Zr₈In₄Cd₃Ga [I4/mmm], under uniaxial strain of -1% in the [001] direction | GGA-PBEsol | density of states within about 0.4 eV of the Fermi level 0.727 states/eV per atom | energy relative to the unstrained cell 0.577 meV/atom | uniaxial stress, positive in tension -0.829 GPa
Zr₃S₂Se₂Te₂ [P3m1], P3m1 ordering, 33% unlike pairs | TM | density of states within about 0.4 eV of the Fermi level 0.283 states/eV per atom
NiSn₂P₃ [Cm] | GGA-PBEsol | density of states within about 0.4 eV of the Fermi level 0.285 states/eV per atom
SiTe₂ [Pa3̄] | LDA | density of states within about 0.4 eV of the Fermi level 0.576 states/eV per atom
HfTa₂VO₈ [C222], under 3 GPa pressure | r²SCAN | density of states within about 0.4 eV of the Fermi level 0.292 states/eV per atom | spin polarisation near the Fermi level 83.05 % | largest spin moment on one atom 2.381 μB
NbMnNi₂ [I4/mmm], parallel spins | LDA | density of states within about 0.4 eV of the Fermi level 0.876 states/eV per atom | spin polarisation near the Fermi level -5.81 % | largest spin moment on one atom 1.780 μB
NbMoCu₂Al₄ [C222] | LDA | density of states within about 0.4 eV of the Fermi level 0.618 states/eV per atom
BaEu₂Cu₆Al₃ [C2/m] | HSE12s | density of states within about 0.4 eV of the Fermi level 0.427 states/eV per atom | spin polarisation near the Fermi level -4.86 % | largest spin moment on one atom 7.005 μB